Computed values

r2SCAN-L gives WVBC (Pmm2) (2/2 SL) a calculated E_gap of 0.00 eV.
HSE gives FeAlAg2Cl6I2 (P1) (1/1 SL) (remark: doubtful: it relaxed to a cell whose proportions differ from the given one's by over 8%) a calculated E_gap of 2.59 eV.